First-principles data

[optB88-vdW//rev-vdW-DF2] reaction PhEt* + O* → cyclo[C(CHCH3)CHCHCHCHCH]* + OH* on Mo(110), PhEt: ethylbenzene (remark: the same calculation in rev-vdW-DF2 missed its lab check): activation barrier from the separately adsorbed reactants = 1.30 eV
[optB88-vdW//rev-vdW-DF2] reaction Ru(EtCp)(dmpd)* + O* → Ru(dmpd)* + cyclo[C(CH2CH3)(O)CHCHCHCH]* on Ru(10-15), dmpd: 2,4-dimethylpentadienyl (remark: the same calculation in rev-vdW-DF2 missed its lab check; the saddle is only one stage's, and another may be higher; a lower path, on which other bonds change too, may exist; the barrier may be far too high, as the path may not begin at the reactant's lowest pose; DFT didn't follow the whole path): activation barrier from the separately adsorbed reactants = 2.64 eV